At the HSE06 hybrid DFT level, an N atom (bonded to 3 Ga at 1.81 to 1.88 Å; 3.0 Å from the defect's centre; 1.0 Å into the GaN from the interface at the N face (000-1) of GaN) at an N vacancy (charge +1; 3.3 Å into the GaN from the interface at the N face (000-1) of GaN) in a stack of Si3N4 on the polar faces of GaN (remark: one small model of the interface) shows a ground-state N partial charge from intrinsic atomic orbitals of -0.89 e.